DFT results

| compound | theory | remark | site-to-site spread (SD) of the lowest single-jump barrier, metal-site H to OH, q = +1 [eV] | σ(Ea,min) over sites for a single metal-to-metal H hop, q = +1 [eV] |
|---|---|---|---|---|
| an O vacancy holding one H in amorphous InGaZnO4 of low density (5.24 g/cm³) | DD-PBE0 | a learned potential made the glass; not checked against measurements | 0.29 | 0.75 |